Zn2In2O5 in R3m
functional: DFT-r2SCAN
largest longitudinal e: 0.15 C/m²
largest longitudinal d: 1.7 pC/N
largest shear d: 3.4 pC/N
size of hydrostatic d: 0.3 pC/N
largest longitudinal g: 17.3 mV m/N
largest thickness coupling k2: 0.1 %

triclinic InPSeS3 in #1
functional: r2SCAN+rVV10 and r2SCAN
largest longitudinal e: 0.24 C/m²
largest longitudinal d: 7.3 pC/N
largest shear d: 19.6 pC/N
size of hydrostatic d: 2.3 pC/N
largest longitudinal g: 84.7 mV m/N
largest thickness coupling k2: 1.5 %

Nb2O2(Se2O5)(SeO3)2 in Pc
functional: DFT-r2SCAN
largest longitudinal e: 0.61 C/m²
size of hydrostatic d: 5.6 pC/N
largest longitudinal g: 109 mV m/N
largest thickness coupling k2: 3.5 %
largest clamped film e31f: 0.85 C/m²

tetragonal Be2SnGeAs4 in #82
functional: DFT-r2SCAN
largest longitudinal e: 0.12 C/m²
largest longitudinal d: 1.0 pC/N
largest shear d: 1.8 pC/N
size of hydrostatic d: 0.0 pC/N
largest longitudinal g: 8.7 mV m/N
largest thickness coupling k2: 0.1 %